DFT results

Task: estimate the r²SCAN result for YFe2OsB2 (R-3m).
Answer: density ρ 9.34 g/cm^3, formation energy with respect to competing phases 85 meV per atom, cohesive energy 5.99 eV atom⁻¹ and density of states at the Fermi level 0.36 per eV per atom

Task: estimate the r2SCAN+rVV10 result for triclinic CuSnOF7 (No. 2).
Answer: density ρ 4.51 g/cm^3, formation energy with respect to competing phases 20 meV per atom, cohesive energy 3.67 eV atom⁻¹ and density of states at the Fermi level 0.35 per eV per atom

Task: estimate the r²SCAN result for Au2MoO6 (P42/mnm).
Answer: density ρ 8.42 g/cm^3, formation energy with respect to competing phases 308 meV per atom and cohesive energy 3.94 eV atom⁻¹

Q: What does r²SCAN give for orthorhombic Be2InSi2N5 (No. 33)?
A: The density ρ is 4.49 g/cm^3, the formation energy with respect to competing phases is 114 meV per atom and the cohesive energy is 5.35 eV atom⁻¹.